r²SCAN predicts that the (101) face of frohbergite (iron ditelluride) (terminated by Te over Fe) has a mean of the two principal surface stresses (tension positive) of 0.2 N/m. r²SCAN gives the (110) surface of CoZn13 in C2/m (ending in Zn over 2 Zn) a mean of the two principal surface stresses (tension positive) of 2.5 N/m.